Computed values

In-Ga-O in the amorphous phase (In:Ga at. ratio 2:1), Ga atom (bonded to 5 O at 1.82 to 2.19 Å), defect-free quenched configuration #3
functional: r²SCAN
remark: such values missed their lab check; a learned potential made the glass
⁷¹Ga quadrupolar coupling constant C_Q: -26.7 MHz
asymmetry parameter η of the electric field gradient tensor: 0.59

quartz (O2Si) [#154], Al incorporated on the Si sublattice adjacent to Mg incorporated on the Si sublattice (Al_Si–Mg_Si), most stable configuration of each charge state
functional: DD-r²SCAN
remark: depends on the cell's size; not checked against measurements
relaxation volume at charge -1, Fermi level at the top of the valence band: 29.2 Å³
ΔV_rel (q = -1, EF = EC): 8.6 Å³
rate of change of the formation energy with equibiaxial tensile strain in (001), charge -1, Fermi level at the top of the valence band: -187 meV/%
dE_f/dε for uniaxial stress ∥ [100] (ε > 0 in tension, q = -1, EF = E_VBM, min. over orientations): -118 meV/%
formation energy change per unit tensile strain under [100] uniaxial stress, highest value over orientations, q = -1, EF at the valence band maximum: -14 meV/%